First-principles data

Compound & Space group & Case & Functional & Remark & Result \\
\hline
MgO & Fm-3m & Na on Mg's site next to Ti on Mg's site, charge +1, atom: Na with 6 O at 2.18 to 2.24 Å, part of the defect & r²SCAN ΔSCF & such values missed their lab check, which had only other elements & ΔE$_B$(Na 1s) relative to Na_Mg (q = -1) 0.95 eV; Na 1s BE shift due to initial-state effects, relative to the Na-on-Mg defect at q = -1 0.97 eV; final-state screening term in ΔE$_B$(Na 1s) relative to Na_Mg(q = -1) -0.02 eV \\
cubic Cu$_2$O & Pn$\bar{3}$m & Na-Na pair (NaCu–NaCu), charge 0, atom: Na with 4 O at 2.19 to 2.44 Å, part of the defect & HSE06 ΔSCF on r²SCAN geometries & such values missed their lab check, which had only other elements & ΔE$_B$(Na 1s) relative to Na_Cu (q = 0) -0.34 eV \\
zinc-blende ZnS & F$\bar{4}$3m & Cl-Na pair (ClS–NaZn), charge 0, atom: Na with 1 Cl at 2.55 Å and 3 S at 2.56 Å, part of the defect & PBEsol ΔSCF on r²SCAN geometries & such values missed their lab check, which had only other elements & ΔE$_B$(Na 1s) relative to Na_Zn (q = -1) 0.88 eV \\